Computed values

formula; symmetry; system; theory; remark; defect formation energy [eV]
LaRuIn5; P4/mmm; point defect La_In^{0} (11-fold site), 28-atom cell, from the pure elements; DFT (PBEsol); -; 0.0
SrInBi2; P4/mmm; point defect In_i^{0}, 32-atom cell, from the pure elements; HSE06 hybrid DFT; doubtful: it includes the strain energy of another functional's geometry; 0.4
Ca2Pt3NiGe4; P-4m2; neutral Ge vacancy (site 2 of 3), 30-atom cell, from the pure elements; r2SCAN+rVV10; doubtful; 1.2
Mg2Au; Pnma; point defect V_Mg^{0} (site 2 of 2), 24-atom cell, Mg-rich; MACE-MPA-0 (machine-learned potential); -; 1.0
NaCdSbS3; C2/c; point defect V_Cd^{0} (site 1 of 2), 24-atom cell, from the pure elements; PET-OMat-S (machine-learned potential); -; 3.0
Fe3Pd5; Cmmm; neutral Fe vacancy (next to 2 Fe and 10 Pd), 32-atom cell, Pd-rich; SevenNet-0 (machine-learned potential); -; 0.5
tetragonal perovskite barium titanate; -; point defect V_O^{0} (next to 1 Ti), 30-atom cell, from the pure elements; r2SCAN+rVV10; doubtful: it includes the strain energy of another functional's geometry; 5.9
SnAl2O4; Ama2; point defect Sn_Al^{0}, 42-atom cell, from the pure elements; SevenNet-0 (machine-learned potential); -; 5.0
indium monotelluride; C2/m; point defect Te_In^{0} (site 3 of 3), 36-atom cell, In-rich; rVV10; doubtful; 2.0
InAl3PAs3; P3m1; neutral Al-on-In antisite, 32-atom cell, from the pure elements; SCAN+rVV10; doubtful: it includes the strain energy of another functional's geometry; -0.8
ScNbCo4; F-43m; point defect V_Sc^{0}, 24-atom cell, from the pure elements; DFT (PBEsol); -; 2.6
Pd2GeO6; -; point defect V_O^{0} (next to 2 Ge and 1 Pd) in a sheet, 27-atom cell, from the pure elements; MACE-MPA-0 (machine-learned potential); -; 1.7
CsMg2Cd2As3; Pmmm; point defect V_As^{0} (4-fold site), 32-atom cell, from the pure elements; r2SCAN+rVV10; doubtful: it includes the strain energy of another functional's geometry; 2.6
Na5GaGe2; P21/m; point defect V_Ge^{0} (7-fold site), 32-atom cell, from the pure elements; HSE06 hybrid DFT; doubtful: it includes the strain energy of another functional's geometry; 1.5
NaICl2; R-3m; point defect V_Na^{0}, 28-atom cell, from the pure elements; r2SCAN meta-GGA; -; 3.8
ordered Mg0.875Zn0.125; P-6m2; point defect Mg_Zn^{0}, 48-atom cell, Zn-rich; DFT (PBEsol); -; 0.0